Compound; System; Method; Remark; Result
Zr₂Al₂O₇ in the amorphous state; reaction Zr-O + H2 → Zr-H + H-O of one molecule with one Zr-O bond, reaction at one typical 2.17 Å bond, where the attacked Zr has 7 O ligands and the departing O binds 1 Al and 2 Zr at 97° and 107° to that bond; r2SCAN on r2SCAN+rVV10 geometries; "barely checked against measurements; a learned potential made the glass; other bonds change too; probably about 0.2 eV too low, to judge by coupled cluster on molecules; the search is unsure in glasses with a metal; the attacked bond doesn't fully break"; "TS energy (relative to the isolated molecule and bare glass) 2.40 eV; barrier height from the molecule's lowest-energy configuration adjacent to the bond 1.74 eV"
amorphous SiOCN with 11% H (modelled as Si40O40N18C10H14); reaction Si-C + HBr → Si-Br + H-C of one molecule with one Si-C bond, mean over 3 typical bonds; r2SCAN on r2SCAN+rVV10 geometries; "barely checked against measurements; the glass is a bond-switching model; probably about 0.2 eV too low, to judge by coupled cluster on molecules; many such bonds gave no path; at some sites a higher saddle may lie on the way"; "TS energy (relative to the isolated molecule and bare glass) 2.19 eV; barrier height from the molecule's lowest-energy configuration adjacent to the bond 2.45 eV"
GeSe in the amorphous state; reaction Ge-Ge + HF → Ge-F + H-Ge of one molecule with one Ge-Ge bond, one typical bond, r = 2.5 Å, attacked Ge with CN_Se = 2 and CN_Ge = 2, leaving Ge with CN_Se = 2 and CN_Ge = 2, leaving-atom angles to the bond 92°/99°/144°; r2SCAN on r2SCAN+rVV10 geometries; "barely checked against measurements; a learned potential made the glass; probably about 0.2 eV too low, to judge by coupled cluster on molecules"; "TS energy (relative to the isolated molecule and bare glass) 1.67 eV; barrier height from the molecule's lowest-energy configuration adjacent to the bond 2.03 eV"
compacted SiO₂ glass; reaction Si-O + NH3 → Si-NH2 + H-O of one molecule with one Si-O bond, single reaction site picked for a low TS: breaking bond 1.65 Å, first shell of attacked Si 4 O, first shell of leaving O 2 Si, angle at leaving atom 123°; r2SCAN on r2SCAN+rVV10 geometries; "barely checked against measurements; the glass is a bond-switching model; probably about 0.2 eV too low, to judge by coupled cluster on molecules"; "TS energy (relative to the isolated molecule and bare glass) 0.51 eV; barrier height from the molecule's lowest-energy configuration adjacent to the bond 0.87 eV"
Nb₂O₅ in the amorphous state; reaction Nb-O + H2S → Nb-SH + H-O of one molecule with one Nb-O bond, for one representative 1.94 Å Nb–O bond, attacked Nb coordinated by 7 O, leaving O by 2 Nb, Nb–O–Nb angle 166°; r2SCAN+rVV10; "barely checked against measurements; a learned potential made the glass; other bonds change too; probably about 0.2 eV too low, to judge by coupled cluster on molecules; the search is unsure in glasses with a metal; the attacked bond doesn't fully break"; "TS energy (relative to the isolated molecule and bare glass) 0.72 eV; barrier height from the molecule's lowest-energy configuration adjacent to the bond 0.32 eV"
Hf₂Si₂O₅N₂ in the amorphous state; reaction Si-N + H2 → Si-H + H-N of one molecule with one Si-N bond, at one 1.68 Å bond picked for a low transition state, with the attacked Si bonded to 2 O and 2 N, and the leaving N to 2 Si and 1 Hf at angles of 121° and 128° to the bond; r2SCAN on r2SCAN+rVV10 geometries; "barely checked against measurements; a learned potential made the glass; other bonds change too; probably about 0.2 eV too low, to judge by coupled cluster on molecules; the search is unsure in glasses with a metal; the attacked bond doesn't fully break"; TS energy (relative to the isolated molecule and bare glass) 1.54 eV
amorphous SiBCN with 8% H (modelled as Si28B24N54C8H10); reaction Si-C + CH3OH → Si-OCH3 + H-C of one molecule with one Si-C bond, at one 1.81 Å bond picked as typical, with the attacked Si bonded to 2 N and 2 C, and the leaving C to 2 B and 2 Si at angles of 81°, 104° and 132° to the bond; rev-vdW-DF2 on r2SCAN+rVV10 geometries; "barely checked against measurements; the glass is a bond-switching model; other bonds change too; this glass's gap and easiest reactions may be those of defects; probably about 0.2 eV too low, to judge by coupled cluster on molecules; the attacked bond doesn't fully break"; "TS energy (relative to the isolated molecule and bare glass) 2.00 eV; barrier height from the molecule's lowest-energy configuration adjacent to the bond 2.78 eV"
GeO₂ in the amorphous state; reaction Ge-O + HBr → Ge-Br + H-O of one molecule with one Ge-O bond, 3-bond average, typical sites; rev-vdW-DF2 on r2SCAN+rVV10 geometries; "barely checked against measurements; a learned potential made the glass; probably about 0.2 eV too low, to judge by coupled cluster on molecules; at some sites the attacked bond doesn't fully break; at some sites a higher saddle may lie on the way"; "TS energy (relative to the isolated molecule and bare glass) 0.60 eV; barrier height from the molecule's lowest-energy configuration adjacent to the bond 0.88 eV"
amorphous La2Si2O7; reaction Si-O + H2S → Si-SH + H-O of one molecule with one Si-O bond, at one 1.66 Å bond picked as typical, with the attacked Si bonded to 4 O, and the leaving O to 2 Si at an angle of 118° to the bond; rev-vdW-DF2 on r2SCAN+rVV10 geometries; "barely checked against measurements; a learned potential made the glass; other bonds change too; probably about 0.2 eV too low, to judge by coupled cluster on molecules; the search is unsure in glasses with a metal; the highest of 2 saddles; a higher saddle may lie on the way"; TS energy (relative to the isolated molecule and bare glass) 2.41 eV
amorphous SiO₂ with one OH group per six Si atoms (Si₃₆O₇₅H₆ model); reaction Si-O + H2S → Si-SH + H-O of one molecule with one Si-O bond, lowest identified by screening such bonds; r2SCAN on r2SCAN+rVV10 geometries; "barely checked against measurements; the glass is a bond-switching model; probably about 0.2 eV too low, to judge by coupled cluster on molecules"; TS energy (relative to the isolated molecule and bare glass) 1.26 eV